DFT results

Task: estimate the HSE06 hybrid DFT result for Si(NH$_3$)$_2$F$_4$·2NH$_3$ in Cmce, No. 64.
Answer: calculated min. direct gap 6.88 eV and calculated fundamental gap including spin–orbit effects 6.88 eV

Q: What does HSE06 hybrid DFT give for Rb$_2$Hg(SeO$_3$)$_2$ in R-3m, No. 166?
A: The calculated band-gap energy is 3.7 eV.

Q: What does r2SCAN meta-GGA give for TiV$_2$Re$_3$ in P4/mmm, No. 123?
A: The product of resistivity and electron mean free path along the least favourable axis is 10.7 ×10⁻¹⁶ Ω m².

Task: estimate the HSE06 hybrid DFT result for Co$_3$VSe$_2$S$_2$ in Cmm2, No. 35.
Answer: calculated min. direct gap 1.78 eV